First-principles data

Ti₄S₆SeTe (space group P3m1, #156) | HSE06 (remark: doubtful: it includes the strain energy of another functional's geometry) | formation energy per atom: -1.34 eV atom⁻¹
TlWCl₆ (space group F-43m, #216) | r2SCAN | formation energy per atom: -1.09 eV atom⁻¹
Sn2ZnO3 (space group P21/m) | rev-vdW-DF2 | formation energy per atom: -1.34 eV atom⁻¹
Sn₂SiSe₃S (space group Cm, #8), Cm site ordering, fraction of unlike pairs = 39% | LDA (remark: doubtful: it includes the strain energy of another functional's geometry) | formation energy per atom: -0.38 eV atom⁻¹
Mo₅Cr₃ (space group Im-3m, #229) | TM | formation energy per atom: 0.09 eV atom⁻¹
Al₅Mn₂V (space group I4/mmm, #139) | RPA@PBEsol (remark: doubtful: it includes the strain energy of another functional's geometry) | formation energy per atom: -0.26 eV atom⁻¹
FeLa₂MgO₆ (space group R-3, #148) | BEEF-vdW (remark: doubtful: it includes the strain energy of another functional's geometry) | formation energy per atom: -2.74 eV atom⁻¹
Ga₂In₃P₄As (space group I-4m2, #119) | r2SCAN+D4 (remark: doubtful: it includes the strain energy of another functional's geometry) | formation energy per atom: -0.39 eV atom⁻¹
ZnAg₃ (space group Fm-3m, #225) | HSE06 (remark: doubtful: it includes the strain energy of another functional's geometry) | formation energy per atom: 0.01 eV atom⁻¹
Ga₂HgTe₂Se₂ (space group P1, #1) | HSE06 (remark: doubtful: it includes the strain energy of another functional's geometry) | formation energy per atom: -0.50 eV atom⁻¹
GaSr₂SiN (space group P2₁/m, #11) | PBEsol | formation energy per atom: -0.66 eV atom⁻¹
Zn₅S₂SeTe₂ (space group Cm, #8) | PET-OMAD-S (machine-learned potential) | formation energy per atom: -0.59 eV atom⁻¹
Cd₄PbS₅ (space group R3m, #160) | r2SCAN | formation energy per atom: -0.71 eV atom⁻¹
Au₃AgNi₈ (space group P-6m2, #187) | PBEsol | formation energy per atom: 0.26 eV atom⁻¹
Sn₂SeTe (space group Cm, #8) | r2SCAN+rVV10 | formation energy per atom: -0.35 eV atom⁻¹
Ca2ZnSb2 (space group C2/m) | SevenNet-l3i5 (machine-learned potential) | formation energy per atom: -0.74 eV atom⁻¹